compound  space group  system  functional  remark  result
*SiCl3F → *SiCl3 + *F on t-WSi2(112) (tetragonal phase, Si-terminated)  -  -  optB88-vdW//rev-vdW-DF2  the same calculation in rev-vdW-DF2 missed its lab check; a lower path, on which other bonds change too, may exist; only an estimate, as no saddle converged  activation barrier from the adsorbed reactant 0.73 eV; energy of the transition state relative to the gas-phase reactant 0.24 eV
amorphous InGaZnO4 (cooled at 3 K/ps)  -  O atom (of a hydroxyl; neighbours Ga at 1.91 Å (which has 5 O), In at 2.31 Å (3 O); H at 0.967 Å; 0.97 Å from the defect) at interstitial H (charge -1; as a hydroxyl; nearest metals Ga at 2.4 Å, In at 2.6 Å, Ga at 2.7 Å, Ga at 2.9 Å and Zn at 3.1 Å)  LAK ΔSCF on r²SCAN geometries  a learned potential made the glass; metals trap two of the electrons, and in HSE06 such forms are almost never as stable as charge +1; without the cell's charged background, about 0.2 eV higher per unit of positive charge  core-level O 1s binding-energy shift (relative to its element's mean in the defect-free film) 0.81 eV
gas-phase dissociative ionization e⁻ + SiH2(SMe2) → SiH(SMe2) + H⁺ + 2 e⁻  -  -  CCSD(T)//ωB97X-D3(BJ)  not checked against measurements  thermochemical threshold energy at 0 K 16.84 eV
a free-standing (010) film of 8 cation layers cut from polar orthorhombic (Pca21) HfO2  -  polar axis c, in-plane lattice relaxed, with areas as cut, bare  HSE06 on r²SCAN+rVV10 geometries  not checked against measurements; the k-mesh can miss a band edge  ionisation energy (mean of both faces) 8.19 eV; electron affinity (mean of both faces) 2.82 eV; theoretical band gap (counting any surface states) 5.4 eV
fragmentation of gaseous GeH3(OH) into GeH3 and OH⁻ upon electron capture  -  -  PBE0-D3(BJ)//ωB97X-D3(BJ)  not checked against measurements  thermochemical threshold energy at 0 K 2.51 eV
amorphous In-Ga-Zn-O (In:Ga:Zn = 4:2:3)  -  Zn atom (bonded to 4 O at 1.97 to 2.07 Å), no defects, quench #5  LAK on r²SCAN geometries  such values missed their lab check; a learned potential made the glass  quadrupole coupling C_Q of ⁶⁷Zn -10.5 MHz
amorphous Si3N4 with 4.3 NH2 and 4.3 NH per nm²  -  surface N atom (bonded to N and 3 Si; 2.5 Å below the adsorbate-free surface's top heavy atom) beside reacted XeF2 (split into Xe (with no bond to the surface) and 2 × F (on Si)), coverage 0.86 per nm²  HSE06 ΔSCF on r²SCAN+rVV10 geometries  its lab check passed, but had no case like this; one small patch, and a learned potential made the glass; the surface is metastable, as it has a lower form; other products may be lower  core-level N 1s binding energy (from the vacuum level of the adsorbate-free surface, calibrated to one measured line) 403.77 eV; core-level N 1s binding-energy shift (relative to the substrate's own line) 2.70 eV
amorphous Al2O3 with an amorphous HfO2 overlayer  -  O atom (bonded to 2 Al at 1.85 to 2.04 Å and 1 Hf at 2.19 Å; 2.3 Å from the defect's centre; 1.2 Å into the amorphous Al2O3 from the interface) at an O vacancy (charge +2; 0.5 Å into the amorphous Al2O3 from the interface) in a stack  PBEsol ΔSCF on HSE06 geometries  atoms' shifts narrowly missed their lab check; one small model of the interface; includes a wider rearrangement of the stack  core-level O 1s binding-energy shift (relative to the same atom without the defect) 1.37 eV; initial-state part of the O 1s shift (relative to the same atom without the defect) 1.38 eV; final-state (screening) part of the O 1s shift (relative to the same atom without the defect) -0.01 eV
W(110) with 0.9 F/nm² on the terrace  -  etch step *WF3 + *F → WF4(g) (the W is an adatom, and takes F from the terrace), 1.13 nm² surface cell  RPBE//r²SCAN+rVV10  not checked against measurements; a structure isn't fully relaxed  overall barrier (largest rise from any state to a later one, desorption included) 3.41 eV
amorphous Al2O3 with an amorphous ZrO2 overlayer  -  Zr atom (bonded to 5 O at 1.97 to 2.29 Å; 2.1 Å from the defect's centre; 0.4 Å into the amorphous ZrO2 from the interface) at an O vacancy (charge 0; 0.3 Å into the amorphous Al2O3 from the interface) in a stack  HSE06  one small model of the interface  intrinsic-atomic-orbital (IAO) charge of Zr (ground state) 1.42 e
isolated neutral P–Rb atom pair  -  lowest state found, V(r)/(Z_1Z_2e²/4πε_0r)  scalar-relativistic r²SCAN  not checked against measurements  screening function (1.1 Å apart) 0.0109; screening function (1.2 Å apart) 0.00787; screening function (1.3 Å apart) 0.00564; screening function (1.4 Å apart) 0.00402; screening function (1.5 Å apart) 0.00286; screening function (1.6 Å apart) 0.00204
YAu  Cmcm  r2SCAN-optimized geometry with lattice parameters a < c < b  HSE06  -  mean Fermi velocity 5.12 ×10⁵ m/s
isolated slab of 2 cation layers cleaved from bulk rutile SnO2 (P42/mnm) along the (100) plane  -  no adsorbates  r²SCAN+rVV10  this method missed its lab check  change from the bulk in the spacing between cation layers 1 and 2 (counted from the surface, mean of both faces) 1.4 %
aqueous [Ru(C5HF6O2)(H2O)4]²⁺  -  octahedral, doublet, ligand bound by 2 carbonyl O; ligand, in any protonation state: hexafluoroacetylacetonate  B3LYP-D4/C-PCM with 12 explicit outer waters  -  mean bond length from Ru to the ligand's carbonyl O 2.000 Å; mean bond length from Ru to water 2.054 Å; number of hydrogen bonds donated to the outer waters 8; number of hydrogen bonds accepted from the outer waters 2
3-layer stack of H-MoTe2 in AbA BcB CaC stacking  -  stacking order: bottom → top, anions: uppercase  HSE06-D3(BJ) on r²SCAN+rVV10 geometries  not checked against measurements  electrostatic potential step (vacuum above minus below) -103.7 mV; out-of-plane 2D polarization (positive upward) -0.918 pC/m
H loss from cyclo[CH(CH3)CH2CH2CH2CH2]* to the surface, giving cyclo[C(CH3)CH2CH2CH2CH2]* + H*, on Ru(0001)  -  -  r²SCAN+rVV10//rev-vdW-DF2  not checked against measurements  reaction energy (each species adsorbed separately) -0.14 eV